{"compound": "Ga2AsSb", "space_group": "Pmn21", "method": "PET-OMat-S (machine-learned potential)", "polycrystalline shear modulus in the Voigt-Reuss-Hill approximation [GPa]": 32.99, "polycrystalline Young's modulus (Hill) [GPa]": 81.40, "VRH Poisson's ratio": 0.234, "empirical Vickers hardness estimate [GPa]": 4.981, "longitudinal wave velocity of the polycrystalline aggregate [km/s]": 4.268, "aggregate shear-wave velocity V_S [km/s]": 2.516}